compound & symmetry & theory & ε″ (interband, 0.5 eV) & ε″ (interband, 0.75 eV) & ε″ (interband, 1 eV) & ε″ (interband, 1.25 eV) & ε″ (interband, 1.5 eV) & ε″ (interband, 2 eV) \\
\hline
YSc2Al2 & P4/mbm & r2SCAN & 68 & 54 & 33 & 23 & 16 & 11 \\